{"formula": "HfSnO4(100)", "sg": "C2/m", "case": "15.8-Å-thick slab", "xc": "PBE", "VBM depth below vacuum [eV]": 5.97}
{"formula": "brookite titania(010)", "case": "9.3-Å-thick slab", "xc": "HSE06", "VBM depth below vacuum [eV]": 8.96, "measured": "TiO2 (anatase, I41/amd): ionisation energy = 7.3 eV (valence band maximum relative to vacuum)"}
{"formula": "KO4Cl", "case": "(001) surface slab, approx. thickness 7 Å, S instead of the outermost O", "xc": "HSE06@PBE", "VBM depth below vacuum [eV]": 6.86}
{"formula": "GaSe", "case": "sheet", "xc": "PBE", "VBM depth below vacuum [eV]": 5.52}
{"formula": "ordered ZnS0.75Se0.25(010)", "sg": "Cm", "case": "9.8-Å-thick slab", "xc": "PBE", "VBM depth below vacuum [eV]": 5.96}
{"formula": "BeZn2S2Se(010)", "sg": "Imm2", "case": "22.2-Å-thick slab", "xc": "PBE0@PBE", "VBM depth below vacuum [eV]": 6.92}
{"formula": "tetragonal hafnia(100)", "case": "9.0-Å-thick slab", "xc": "PBE", "VBM depth below vacuum [eV]": 5.02}
{"formula": "FeCl3", "case": "sheet", "xc": "PBEsol", "remark": "not the ground state", "VBM depth below vacuum [eV]": 7.00}
{"formula": "In2GaP3(11-20)", "sg": "P3m1", "case": "8.1-Å-thick slab", "xc": "PBE0@PBE", "VBM depth below vacuum [eV]": 6.04}
{"formula": "CdZn2SSe2(010)", "sg": "Cm", "case": "6.1-Å-thick slab", "xc": "LDA", "VBM depth below vacuum [eV]": 5.99}
{"formula": "ordered Cd0.5Hg0.5S(11-20)", "sg": "P3m1", "case": "8.3-Å-thick slab", "xc": "PBE", "VBM depth below vacuum [eV]": 5.90}
{"formula": "Rh2O3", "sg": "R-3c", "case": "(0001) surface, 4.6 Å film", "xc": "PBE", "VBM depth below vacuum [eV]": 4.83}
{"formula": "ordered CsCl0.2Br0.8(100)", "sg": "I4/m", "case": "22.6-Å-thick slab", "xc": "PBEsol", "VBM depth below vacuum [eV]": 5.46}
{"formula": "ordered In0.5Ga0.5P(11-20)", "sg": "P3m1", "case": "8.1-Å-thick slab", "xc": "HSE06@PBE", "VBM depth below vacuum [eV]": 5.83}
{"formula": "SnCdTe2(11-20)", "sg": "R-3m", "case": "4.4-Å-thick slab", "xc": "PBEsol", "VBM depth below vacuum [eV]": 4.92}
{"formula": "wurtzite cadmium(II) oxide(10-10)", "case": "12.4-Å-thick slab", "xc": "LDA", "VBM depth below vacuum [eV]": 5.90}